{"formula": "reduced-density amorphous InGaZnO4 (ρ = 4.75 g cm⁻³)", "case": "Zn atom (bonded to 3 O; 3.97 Å from the defect) at an O vacancy holding one H (charge +1; as H on metal; the missing O was bonded to 2 Ga and 1 Zn; nearest metals Zn at 2.0 Å, Ga at 2.5 Å, Ga at 3.3 Å, In at 3.6 Å and In at 3.7 Å)", "xc": "DFT (r2SCAN)", "remark": "not checked against measurements; a learned potential made the glass; includes a lasting rearrangement of the glass; without the cell's charged background, about 0.2 eV higher per unit of positive charge; with the core hole its sign may differ", "initial-state Zn 1s binding-energy shift (relative to its element's mean in the defect-free film) [eV]": 0.48, "initial-state Zn 1s binding-energy shift (relative to the same atom without the defect) [eV]": 0.05}